According to HSE06 on r2SCAN geometries, an O atom (bonded to 1 Ga and 2 Zn; 3.76 Å from the defect) at interstitial H (charge -1; as H on metal; nearest metals Zn at 1.7 Å, Ga at 1.8 Å, Zn at 3.1 Å, Zn at 3.2 Å and Ga at 3.2 Å) in amorphous Ga-Zn-O with Ga:Zn = 1:1 (remark: such values missed their lab check; a learned potential made the glass; usually not the lowest form at this charge) has a ¹⁷O QCC (C_Q) of 4.22 MHz. According to HSE06 on r2SCAN geometries, an O atom (bonded to 3 In and 1 Zn at 2.11 to 2.27 Å) in amorphous In-Zn-O with In:Zn = 2:1 (defect-free, quenched sample 5) (remark: such values missed their lab check; a learned potential made the glass) has a ¹⁷O QCC (C_Q) of 3.61 MHz. At the r²SCAN level, an O atom (bonded to 4 In; 3.97 Å from the defect) at interstitial H (charge -1; as H on metal; nearest metals In at 1.9 Å, In at 2.0 Å, Zn at 2.7 Å, In at 3.2 Å and In at 3.4 Å) in amorphous In-Zn-O with In:Zn = 5:1 (remark: such values missed their lab check; a learned potential made the glass; usually not the lowest form at this charge; the sign means little, as η is near 1) shows a ¹⁷O QCC (C_Q) of -1.90 MHz and an electric-field-gradient (EFG) asymmetry η of 0.96. At the LAK on r2SCAN geometries level, an O atom (bonded to 3 In and 1 Zn; 3.01 Å from the defect) at an O vacancy (charge 0; the missing O was bonded to 2 In, 1 Ga and 1 Zn; nearest metals Ga at 1.5 Å, In at 2.1 Å, In at 2.6 Å, Zn at 2.9 Å and Zn at 3.0 Å) in non-crystalline In–Ga–Zn oxide with [In]:[Ga]:[Zn] = 3:2:1 (remark: such values missed their lab check; a learned potential made the glass; the sign means little, as η is near 1) shows a ¹⁷O QCC (C_Q) of 2.60 MHz. At the r²SCAN level, an O atom (bonded to 3 In; 2.77 Å from the defect) at an O vacancy holding one H (charge +1; as H on metal; the missing O was bonded to 1 In and 2 Ga; nearest metals Ga at 1.9 Å, Ga at 2.2 Å, In at 2.8 Å, In at 3.4 Å and In at 3.5 Å) in non-crystalline In–Ga–Zn oxide with [In]:[Ga]:[Zn] = 3:1:1 (remark: such values missed their lab check; a learned potential made the glass) shows a ¹⁷O QCC (C_Q) of 5.12 MHz and an electric-field-gradient (EFG) asymmetry η of 0.38. At the LAK on r2SCAN geometries level, an O atom (bonded to 1 In and 2 Ga; to 1 In, 2 Ga and 1 Zn without the defect; 2.75 Å from the defect) at an O vacancy holding one H (charge -1; as H on metal; the missing O was bonded to 1 In, 1 Ga and 1 Zn; nearest metals Zn at 1.7 Å, In at 1.9 Å, Ga at 2.3 Å, Ga at 2.6 Å and Ga at 3.1 Å) in amorphous InGaZnO4 (remark: such values missed their lab check; a learned potential made the glass; it may ionize in a larger cell; metals trap two of the electrons, and in HSE06 such forms are almost never as stable as charge +1) shows a ¹⁷O QCC (C_Q) of 4.48 MHz. According to LAK on r2SCAN geometries, an O atom (bonded to 1 In and 2 Ga; 2.98 Å from the defect) at an O vacancy holding two H (charge +2; as one H on metal and a hydroxyl; the missing O was bonded to 3 Ga; nearest metals Ga at 1.8 Å, Ga at 2.1 Å, Ga at 2.1 Å, Ga at 3.1 Å and Ga at 3.6 Å) in amorphous In-Ga-O with In:Ga = 1:5 (remark: such values missed their lab check; a learned potential made the glass) has a ¹⁷O QCC (C_Q) of 6.13 MHz. At the r²SCAN level, an O atom (bonded to 2 In, 1 Ga and 1 Zn; 2.70 Å from the defect) at an O vacancy holding one H (charge -1; as H on metal; the missing O was bonded to 3 In and 1 Zn; nearest metals In at 2.1 Å, Zn at 2.3 Å, In at 2.4 Å, In at 2.4 Å and In at 3.1 Å) in non-crystalline In–Ga–Zn oxide with [In]:[Ga]:[Zn] = 1:3:6 (remark: such values missed their lab check; a learned potential made the glass; it may ionize in a larger cell; metals trap two of the electrons, and in HSE06 such forms are almost never as stable as charge +1) shows a ¹⁷O QCC (C_Q) of 2.59 MHz and an electric-field-gradient (EFG) asymmetry η of 0.29. At the LAK on r2SCAN geometries level, an O atom (bonded to 1 In, 1 Ga and 2 Zn; 3.16 Å from the defect) at an O vacancy holding one H (charge +1; as H on metal; the missing O was bonded to 2 In and 1 Ga; nearest metals In at 2.1 Å, In at 2.3 Å, Ga at 2.7 Å, Zn at 3.0 Å and Ga at 3.2 Å) in non-crystalline In–Ga–Zn oxide with [In]:[Ga]:[Zn] = 2:1:3 (remark: such values missed their lab check; a learned potential made the glass; includes a lasting rearrangement of the glass; the sign means little, as η is near 1) shows a ¹⁷O QCC (C_Q) of 2.55 MHz. According to HSE06 on r2SCAN geometries, an O atom (bonded to 1 In and 2 Ga at 1.83 to 2.13 Å) in non-crystalline In–Ga–Zn oxide with [In]:[Ga]:[Zn] = 1:2:1 (defect-free, quenched sample 8) (remark: such values missed their lab check; a learned potential made the glass) has a ¹⁷O QCC (C_Q) of 6.05 MHz. At the LAK on r2SCAN geometries level, an O atom (bonded to 3 Ga; 3.33 Å from the defect) at an O vacancy with one H 2.3 Å away (charge -1; as H on metal; the missing O was bonded to 3 Ga; the metals nearest to the vacant site are Ga at 1.0 Å, Ga at 1.7 Å, Ga at 3.0 Å, Ga at 3.5 Å and Ga at 3.6 Å) in amorphous Ga2O3 (remark: such values missed their lab check; a learned potential made the glass; metals trap two of the electrons; includes a lasting rearrangement of the glass) shows a ¹⁷O QCC (C_Q) of 6.70 MHz. At the LAK on r2SCAN geometries level, an O atom (bonded to 4 Zn; 3.08 Å from the defect) at interstitial H (charge -1; as a hydroxyl; nearest metals Zn at 2.3 Å, Zn at 2.4 Å, Zn at 2.5 Å, In at 2.9 Å and Zn at 2.9 Å) in amorphous In-Ga-Zn oxide (In:Ga:Zn = 5:1:6) (remark: such values missed their lab check; a learned potential made the glass; it may ionize in a larger cell; metals trap two of the electrons, and in HSE06 such forms are almost never as stable as charge +1; includes a lasting rearrangement of the glass; the sign means little, as η is near 1) shows a ¹⁷O QCC (C_Q) of -1.61 MHz. At the r²SCAN level, an O atom (bonded to 3 Ga; 2.96 Å from the defect) at interstitial H (charge +1; as a hydroxyl; nearest metals Ga at 2.3 Å, In at 2.5 Å, In at 2.5 Å, Ga at 2.6 Å and Ga at 2.8 Å) in non-crystalline In–Ga–Zn oxide with [In]:[Ga]:[Zn] = 1:4:1 (remark: such values missed their lab check; a learned potential made the glass) shows a ¹⁷O QCC (C_Q) of 5.88 MHz and an electric-field-gradient (EFG) asymmetry η of 0.39. At the HSE06 on r2SCAN geometries level, an O atom (bonded to 3 In and 1 Ga at 1.87 to 2.43 Å) in amorphous In-Ga-O with In:Ga = 2:1 (defect-free, quenched sample 3) (remark: such values missed their lab check; a learned potential made the glass) shows a ¹⁷O QCC (C_Q) of 3.60 MHz. At the LAK on r2SCAN geometries level, an O atom (bonded to 2 Ga and 1 Zn; 3.05 Å from the defect) at an O vacancy holding one H (charge +1; as H on metal; the missing O was bonded to 1 Ga and 2 Zn; nearest metals Ga at 1.7 Å, Zn at 1.9 Å, Zn at 3.3 Å, Zn at 3.3 Å and Ga at 3.3 Å) in amorphous Ga-Zn-O with Ga:Zn = 1:2 (remark: such values missed their lab check; a learned potential made the glass) shows a ¹⁷O QCC (C_Q) of 5.06 MHz. At the HSE06 on r2SCAN geometries level, an O atom (bonded to 4 In; 3.43 Å from the defect) at an O vacancy (charge +2; the missing O was bonded to 3 In; nearest metals In at 1.8 Å, In at 2.4 Å, In at 2.5 Å, In at 3.2 Å and In at 3.3 Å) in non-crystalline In–Ga–Zn oxide with [In]:[Ga]:[Zn] = 10:1:1 (remark: such values missed their lab check; a learned potential made the glass) shows a ¹⁷O QCC (C_Q) of -2.25 MHz. At the HSE06 on r2SCAN geometries level, an O atom (bonded to 2 In and 1 Ga at 1.86 to 2.16 Å) in amorphous In-Ga-O with In:Ga = 1:1 (defect-free, quenched sample 6) (remark: such values missed their lab check; a learned potential made the glass) shows a ¹⁷O QCC (C_Q) of -3.25 MHz. According to HSE06 on r2SCAN geometries, an O atom (bonded to 1 In and 3 Zn at 1.96 to 2.23 Å) (the higher in coupling of 2 such) in amorphous In-Zn-O with In:Zn = 1:2 (defect-free, quenched sample 4) (remark: such values missed their lab check; a learned potential made the glass) has a ¹⁷O QCC (C_Q) of 2.79 MHz. According to LAK on r2SCAN geometries, an O atom (bonded to 3 Ga; 3.00 Å from the defect) at an O vacancy with one H 3.9 Å away (charge +1; as H on metal; the missing O was bonded to 3 Ga; the metals nearest to the vacant site are Ga at 1.8 Å, Ga at 2.1 Å, Ga at 2.4 Å, Ga at 2.9 Å and Ga at 3.2 Å) in amorphous Ga-Zn-O with Ga:Zn = 5:1 (remark: such values missed their lab check; a learned potential made the glass) has a ¹⁷O QCC (C_Q) of 5.55 MHz. At the LAK on r2SCAN geometries level, an O atom (bonded to 3 In and 1 Ga; 2.88 Å from the defect) at interstitial H (charge -1; as a hydroxyl; nearest metals Ga at 2.5 Å, In at 2.6 Å, In at 2.7 Å, In at 3.0 Å and In at 3.2 Å) in non-crystalline In–Ga–Zn oxide with [In]:[Ga]:[Zn] = 2:3:1 (remark: such values missed their lab check; a learned potential made the glass; it may ionize in a larger cell; metals trap two of the electrons, and in HSE06 such forms are almost never as stable as charge +1) shows a ¹⁷O QCC (C_Q) of -2.60 MHz. At the r²SCAN level, an O atom (bonded to 2 Ga and 1 Zn at 1.81 to 1.95 Å) in amorphous Ga-Zn oxide (Ga:Zn = 2:1) (defect-free, quenched sample 6) (remark: such values missed their lab check; a learned potential made the glass) shows a ¹⁷O QCC (C_Q) of 5.46 MHz and an electric-field-gradient (EFG) asymmetry η of 0.26. According to HSE06 on r2SCAN geometries, an O atom (bonded to 3 Ga; 2.80 Å from the defect) at an O vacancy holding two H (charge +2; as one H on metal and a hydroxyl; the missing O was bonded to 2 Ga and 1 Zn; nearest metals Ga at 1.7 Å, Zn at 2.0 Å, Ga at 2.9 Å, Zn at 3.0 Å and Ga at 3.3 Å) in amorphous Ga-Zn-O with Ga:Zn = 1:5 (remark: such values missed their lab check; a learned potential made the glass) has a ¹⁷O QCC (C_Q) of 5.32 MHz. At the LAK on r2SCAN geometries level, an O atom (bonded to 2 In and 1 Zn; to 3 In and 1 Zn without the defect; 2.81 Å from the defect) at an O vacancy holding one H (charge -1; as H on metal; the missing O was bonded to 3 In and 1 Ga; nearest metals Ga at 1.8 Å, In at 2.2 Å, In at 2.4 Å, In at 2.5 Å and Ga at 3.4 Å) in non-crystalline In–Ga–Zn oxide with [In]:[Ga]:[Zn] = 2:1:2 (remark: such values missed their lab check; a learned potential made the glass; it may ionize in a larger cell; metals trap two of the electrons, and in HSE06 such forms are almost never as stable as charge +1) shows a ¹⁷O QCC (C_Q) of 3.90 MHz. At the HSE06 on r2SCAN geometries level, an O atom (bonded to 2 In and 2 Zn; 2.86 Å from the defect) at an O vacancy with one H 2.0 Å away (charge -1; as H on metal; the missing O was bonded to 1 In and 3 Zn; the metals nearest to the vacant site are In at 1.6 Å, Zn at 1.9 Å, Zn at 2.1 Å, Zn at 2.6 Å and Zn at 3.3 Å) in amorphous In-Zn-O with In:Zn = 1:1 (remark: such values missed their lab check; a learned potential made the glass; it may ionize in a larger cell; metals trap two of the electrons, and in HSE06 such forms are almost never as stable as charge +1) shows a ¹⁷O QCC (C_Q) of 1.25 MHz. According to HSE06 on r2SCAN geometries, an O atom (bonded to 3 In and 1 Ga; 2.65 Å from the defect) at interstitial H (charge -1; as H on metal; nearest metals In at 1.8 Å, Ga at 2.3 Å, Ga at 2.5 Å, In at 3.0 Å and In at 3.1 Å) in amorphous In-Ga-O with In:Ga = 1:2 (remark: such values missed their lab check; a learned potential made the glass; usually not the lowest form at this charge; the sign means little, as η is near 1) has a ¹⁷O QCC (C_Q) of -2.57 MHz.